{"formula": "hexagonal SrAuBi", "sg": "P63mc", "case": "neutral vacant Bi site (VBi), 24-site supercell", "xc": "hybrid DFT (HSE06)", "remark": "doubtful", "total spin moment per cell [Bohr magnetons]": 0.000, "maximum local spin moment [Bohr magnetons]": 0.000}
{"formula": "tetragonal V2CrMn", "sg": "P4/mmm", "case": "Mo dopant on a Mn site (Mo_Mn), 1 out of 8", "xc": "DFT (r2SCAN)", "unit-cell parameter a [angstrom]": 4.086, "c-axis length [angstrom]": 2.888, "average nearest-neighbor distance at the 8-coordinate dopant site [angstrom]": 2.548, "relative change in volume per atom [%]": 1.527}
{"formula": "triclinic CdZn5S2Se4", "sg": "P1", "case": "As dopant on a Se site (AsSe) (site 2 of 4), 1 out of 8", "xc": "TASK", "remark": "doubtful: the moment doesn't fit the electron count, so bands are partly filled on this k-mesh", "total spin moment per cell [Bohr magnetons]": 0.556, "maximum local spin moment [Bohr magnetons]": 0.122}
{"formula": "tetragonal BaCa", "sg": "P4/nmm", "case": "(110) facet, film thickness 9.9 Å", "xc": "hybrid DFT (HSE06)", "vacuum work function [eV]": 2.43}
{"formula": "orthorhombic MgZn6O7", "sg": "Imm2", "case": "neutral vacant O site (VO) (site 3 of 4), 28-site supercell", "xc": "DD-r2SCANH", "computed widest band gap in the vicinity of the Fermi level [eV]": 3.190, "computed gap between the highest occupied and lowest unoccupied levels [eV]": 3.190}
{"formula": "orthorhombic FrNaS", "sg": "Cmcm", "xc": "hybrid DFT (HSE06)", "harmonic mean of the directional hole effective masses [m₀]": 1.189}
{"formula": "tetragonal TaVPd6", "sg": "P4/mmm", "xc": "HSEsol", "remark": "doubtful: the average over energy may be far from the value at the Fermi level itself, and can even change the other way", "spin polarization near the Fermi level [%]": 58.58}
{"formula": "tetragonal Sc3Co2Pd", "sg": "P4/mmm", "xc": "DFT (PBEsol)", "lowest ω_opt(Γ) (< 0 if imaginary) [1/cm]": 89.59}